DFT results

crystal & symmetry & method & result \\
\hline
W$_3$Si$_4$ & I4/mmm & r²SCAN & imaginary part of the dielectric constant due to interband transitions at 0.5 eV 36; imaginary part of the dielectric constant due to interband transitions at 0.75 eV 21; imaginary part of the dielectric constant due to interband transitions at 1 eV 17; imaginary part of the dielectric constant due to interband transitions at 1.25 eV 20; imaginary part of the dielectric constant due to interband transitions at 1.5 eV 20; imaginary part of the dielectric constant due to interband transitions at 2 eV 25 \\
Au$_5$LaSi$_2$ & Immm & r²SCAN & imaginary part of the dielectric constant due to interband transitions at 0.5 eV 48; imaginary part of the dielectric constant due to interband transitions at 0.75 eV 40; imaginary part of the dielectric constant due to interband transitions at 1 eV 26; imaginary part of the dielectric constant due to interband transitions at 1.25 eV 20; imaginary part of the dielectric constant due to interband transitions at 1.5 eV 19; imaginary part of the dielectric constant due to interband transitions at 2 eV 17 \\
La3HfP4 & Cmmm & r²SCAN & imaginary part of the dielectric constant due to interband transitions at 3 eV 9.3; imaginary part of the dielectric constant due to interband transitions at 5 eV 9.9 \\
InPdBa$_2$O$_6$ & Fm$\bar{3}$m & r²SCAN & imaginary part of the dielectric constant due to interband transitions at 3 eV 5.3; imaginary part of the dielectric constant due to interband transitions at 5 eV 2.4 \\
AlAu$_3$Y$_4$ & Pmm2 & r²SCAN & imaginary part of the dielectric constant due to interband transitions at 3 eV 5.0; imaginary part of the dielectric constant due to interband transitions at 5 eV 7.3 \\
Bi$_2$RhLa & C2/c & r2SCAN+rVV10 & imaginary part of the dielectric constant due to interband transitions at 0.5 eV 48; imaginary part of the dielectric constant due to interband transitions at 0.75 eV 34; imaginary part of the dielectric constant due to interband transitions at 1 eV 25; imaginary part of the dielectric constant due to interband transitions at 1.25 eV 24; imaginary part of the dielectric constant due to interband transitions at 1.5 eV 23; imaginary part of the dielectric constant due to interband transitions at 2 eV 18 \\
AlGaAg$_2$Sr & Imm2 & r²SCAN & imaginary part of the dielectric constant due to interband transitions at 0.5 eV 16; imaginary part of the dielectric constant due to interband transitions at 0.75 eV 28; imaginary part of the dielectric constant due to interband transitions at 1 eV 27; imaginary part of the dielectric constant due to interband transitions at 1.25 eV 20; imaginary part of the dielectric constant due to interband transitions at 1.5 eV 24; imaginary part of the dielectric constant due to interband transitions at 2 eV 22 \\
BiRhBaAs & P4/nmm & r2SCAN+rVV10 & imaginary part of the dielectric constant due to interband transitions at 0.5 eV 36; imaginary part of the dielectric constant due to interband transitions at 0.75 eV 24; imaginary part of the dielectric constant due to interband transitions at 1 eV 8.1; imaginary part of the dielectric constant due to interband transitions at 1.25 eV 5.2; imaginary part of the dielectric constant due to interband transitions at 1.5 eV 4.6; imaginary part of the dielectric constant due to interband transitions at 2 eV 8.2 \\
SnIn$_3$Pt$_{12}$ & P4/mmm & r²SCAN & imaginary part of the dielectric constant due to interband transitions at 3 eV 15; imaginary part of the dielectric constant due to interband transitions at 5 eV 6.9 \\
Pt3CuB & R-3m & r²SCAN & imaginary part of the dielectric constant due to interband transitions at 3 eV 12; imaginary part of the dielectric constant due to interband transitions at 5 eV 6.4 \\
AlZn$_2$Sc$_6$ & Immm & r²SCAN & imaginary part of the dielectric constant due to interband transitions at 3 eV 8.1; imaginary part of the dielectric constant due to interband transitions at 5 eV 5.4 \\
MoWNb & Fmm2 & r²SCAN & imaginary part of the dielectric constant due to interband transitions at 0.5 eV 52; imaginary part of the dielectric constant due to interband transitions at 0.75 eV 45; imaginary part of the dielectric constant due to interband transitions at 1 eV 34; imaginary part of the dielectric constant due to interband transitions at 1.25 eV 34; imaginary part of the dielectric constant due to interband transitions at 1.5 eV 31; imaginary part of the dielectric constant due to interband transitions at 2 eV 25 \\